First-principles data

Within r2SCAN+rVV10, a film of aluminum (111) on cesium tellurium bromide (111) is found to have a closest atomic contact across the interface of 2.52 angstrom and an interface dipole of -0.61 eV.
ruthenium aluminide (110) on a layered boron nitride-type boron nitride (0001) substrate was studied in r2SCAN+rVV10 (remark: this method failed its lab check), where its separation work equals 0.56 J/m2, its interfacial work of adhesion (bounded above by 2γ of the metal) equals 0.56 J/m2 and its contact angle (CA) equals 142 °.
a rhodium germanide contact to silicon (001) was studied in r²SCAN, where its areal energy density of the interface equals 0.30 J/m2.
Within r²SCAN, an Er₃Si₅ contact to 3C-SiC (110) is found to have an areal energy density of the interface of 1.58 J/m2.